A Ga atom (bonded to 5 O and 1 H; to 5 O without the defect; 1.83 Å from the defect) at interstitial H (charge -1; as H on metal; nearest metals Zn at 1.6 Å, Ga at 1.8 Å, Ga at 2.4 Å, Ga at 2.8 Å and Ga at 2.9 Å) in amorphous oxide with a metal composition of In:Ga:Zn = 1:4:1 was studied in LAK on r2SCAN geometries (remark: such values missed their lab check; a learned potential made the glass; usually not the lowest form at this charge; includes a lasting rearrangement of the glass), where its nuclear quadrupole coupling constant C_Q of ⁷¹Ga equals -11.2 MHz.
Within r2SCAN, a Ga atom (bonded to 4 O; 2.94 Å from the defect) at interstitial H (charge -1; as H on metal; nearest metals Ga at 1.5 Å, Zn at 2.1 Å, Ga at 2.5 Å, Ga at 2.8 Å and Ga at 2.9 Å) in amorphous Ga-Zn oxide (Ga:Zn = 5:1) (remark: such values missed their lab check; a learned potential made the glass; usually not the lowest form at this charge) is found to have a nuclear quadrupole coupling constant C_Q of ⁷¹Ga of -15.1 MHz and an asymmetry parameter of the nuclear quadrupole interaction of 0.65.
A Ga atom (bonded to 5 O; 3.27 Å from the defect) at interstitial H (charge -1; as H on metal; nearest metals Ga at 1.9 Å, In at 1.9 Å, Ga at 3.0 Å, Ga at 3.2 Å and Ga at 3.3 Å) in amorphous In-Ga-Zn oxide (In:Ga:Zn = 2:3:1) was studied in LAK on r2SCAN geometries (remark: such values missed their lab check; a learned potential made the glass; usually not the lowest form at this charge), where its nuclear quadrupole coupling constant C_Q of ⁷¹Ga equals 8.8 MHz.
A Ga atom (bonded to 4 O at 1.82 to 1.94 Å) in amorphous oxide with a metal composition of In:Ga:Zn = 1:1:2 (defect-free, quenched sample 7) was studied in r2SCAN with semicore states (remark: such values missed their lab check; a learned potential made the glass), where its nuclear quadrupole coupling constant C_Q of ⁷¹Ga equals 22.7 MHz.